DFT results

| Crystal | Space group | Functional | net spin moment [μB/atom] |
|---|---|---|---|
| rhombohedral Ge₂SeI₂ | R3̄m | r2SCAN+D4 | 0.00 |